Simulation summary

[r2SCAN+U] TiIrF5 (R-3), no spin: crystal density = 5.43 g/cm3, DOS at the Fermi level = 0.664 per eV per atom
[r2SCAN+U] orthorhombic Li8Mn3Si4O15 (No. 36): crystal density = 2.99 g/cm3